DFT results

B3LYP-D4/C-PCM with no outer waters gives aqueous-phase [Rh(CH$_{3}$N$_{5}$)(OH)(H$_{2}$O)$_{4}$]2+ (octahedral, singlet, ligand bound by 1 ring N, protonated at ring N; ligand, in any protonation state: 5-aminotetrazolate) a Rh–N_ring bond distance of 2.003 Å, a length of the Rh–O(H) bond of 1.980 Å, a length of the shortest Rh–OH₂ bond of 2.052 Å and a longest Rh–O(H2O) bond of 2.121 Å.